r²SCAN on r²SCAN+rVV10 geometries predicts that a Zr atom (in a molecule with no bond to the surface; bonded to 3 N and 5 C) of intact adsorbed ZrCp(NMe2)3 on hydroxylated (0001) surface of α-Al2O3 with a bridging OH density of 15.3 nm⁻² (coverage 0.73 per nm²) has a Bader charge on Zr in the ground state of 2.28 e, a q_Bader(Zr) with the core hole (hole charge included) of 2.15 e and a gain in QTAIM electron population of the adsorbate due to the core hole (exaggerates the charge transfer) of 0.07.
r2SCAN predicts that Cl substituting for Si at the (101) twin boundary in C54 TiSi2 (1.24 solute atoms per nm², with a the shortest axis and c the longest) (remark: the solute's site lies off the boundary plane) has a minimum Cl-Ti distance of 2.48 Å, a minimum Cl-Si distance of 2.74 Å, a Cl solute Bader net charge of -0.85 e and a change in grain boundary normal expansion with respect to the clean boundary of 0.08 Å.
rev-vdW-DF2 predicts that the band of the in-plane vibration of H bonded to three Rh (the lower in wavenumber of 2 such; one mode per cell) at the reacting site before the step OMe* + H* → MeOH (earlier: MeOH dissociates at a bond to H) on pristine Rh(111) (1.0 nm² cell) (remark: such values missed their lab check in r2SCAN+rVV10) has a band position (harmonic approximation) of 690 cm-1.
HSE06 on r²SCAN geometries gives an In atom (bonded to 6 O; 3.88 Å from the defect) at an O vacancy holding two H (charge 0; as two H on metals; the missing O was bonded to 2 In and 1 Ga; nearest metals Ga at 1.7 Å, In at 2.2 Å, In at 2.2 Å, In at 3.6 Å and Ga at 3.7 Å) in amorphous In-Ga oxide (In:Ga = 1:1) (remark: such values missed their lab check, which had only other elements; a learned potential made the glass) a ¹¹⁵In C_Q of -200 MHz.
LAK on r²SCAN geometries predicts that a Ga atom (bonded to 4 O; 3.96 Å from the defect) at an O vacancy with one H 4.2 Å away (charge -1; as H on metal; the missing O was bonded to 1 Ga and 3 Zn; the metals nearest to the vacant site are Zn at 1.4 Å, Zn at 1.4 Å, Zn at 1.6 Å, Zn at 3.4 Å and Zn at 3.4 Å) in amorphous In-Ga-Zn-O (In:Ga:Zn = 1:3:6) (remark: such values missed their lab check; a learned potential made the glass; metals trap two of the electrons, and in HSE06 such forms are almost never as stable as charge +1) has a nuclear quadrupole coupling constant C_Q of ⁷¹Ga of -20.9 MHz.
B3LYP-D4/C-PCM with 12 explicit outer waters gives aqueous [WO(C6H4O2)(OH)(H2O)2] (octahedral, doublet, ligand bound by 2 phenolic O; ligand, in any protonation state: catecholate) a mean W–O bond length to the ligand's phenol group of 2.018 Å, a mean W–O(oxido) bond length of 1.733 Å, an average W–O(hydroxide) bond length of 2.001 Å, a d_avg(W–OH₂) of 2.181 Å, a number of H-bonds donated by the solute to the outer waters of 5 and a no. of H-bonds accepted from outer H₂O of 5.
RPBE//rev-vdW-DF2 predicts that the reaction MoO2Br2* → MoOBr2* + O* on Si-terminated Mo3Si(110) precovered with 17.7 Mo per nm² (1.35 nm² cell) (remark: the barrier may be too high, as the path starts above the reactants' lowest state) has a transition-state energy referenced to the vapour-phase reactant of -5.12 eV.
HSE06 gives interstitial H near the interface of amorphous Al2O3 on amorphous SiO2 (1.5 Å into the amorphous Al2O3 from interface 1, bonded to 1 O at charge +1, bonded to 2 Al at charge -1) (remark: one site in one model; a metastable level; the H stays a proton, with its electrons on the stack's own atoms; its depth differs with its charge; this method missed its lab check; includes rebonding) a vertical charge transition level above the VBM of amorphous Al2O3 (charge -1 → 0) of 0.02 eV, a lattice relaxation energy following the vertical -1 → 0 transition of 2.22 eV and a ΔQ (0/-1) of 12.0 amu^½ Å.
rev-vdW-DF2 with HSE06 band edges gives Be on Sc's site in cubic Sc2O3 [Ia-3] (on the 24d site with 6 O neighbours at a mean 2.12 Å, with the pure elements as reservoirs) (remark: not checked against measurements) a defect formation energy at mid-gap of 4.48 eV and an energetically most favorable charge state, Fermi level halfway between VBM and CBM of -1 e.
finite-field PBEsol predicts that those unreacted O-H bonds that were held in place (2 per cell) around the step O-H* + O-MoO2Cl* → (O)2MoO2* + HCl (earlier: MoO2Cl2 binds at O-H and loses Cl as HCl) on hydroxylated monoclinic HfO2(-111) with terminal and bridging OH densities of 2.3 and 2.3 nm⁻² respectively (1.3 nm² cell) (remark: not checked against measurements; other bonds also changed, which the equation doesn't show; the product may have lower forms; each bond is taken as a local mode) has an integrated molar absorption coefficient summed over their IR stretching bands (after the step, field normal to the surface) of 46 km/mol.
optB88-vdW//rev-vdW-DF2 gives CH2CH2I adsorbed on Ir(111) precovered with 1.9 (Cp) per nm² (1.61 nm² cell) (remark: the same calculation in rev-vdW-DF2 missed its lab check on clean surfaces; the layer has a lower arrangement that the search missed) a formation energy E_f with respect to gaseous CH4, HI and H2 of 0.60 eV.
HISS gives C replacing Si complexed with Ge replacing Si in beta-Si3N4 [P63/m, No. 176] (net spin 1 μB at charge +1 and 0 μB at charge 0, in a metastable form at charge 0) (remark: from an extrapolated curve; such values missed their lab check) a Franck–Condon shift dFC in charge state +1, from the geometry of charge state 0 of 1.69 eV.